First-principles data

NiPd6Cu5 [Cmmm, orthorhombic] by r2SCAN meta-GGA -> energy of formation -0.10 eV per atom
Sc2PdCu2 [P4/mbm, tetragonal] by r2SCAN meta-GGA -> energy of formation -0.41 eV per atom
Ra2AlAmO5 [P2_1, monoclinic] by r2SCAN meta-GGA -> energy of formation -3.06 eV per atom
Cd6GeO8 [Fm-3m, cubic] by r2SCAN meta-GGA -> energy of formation -1.38 eV per atom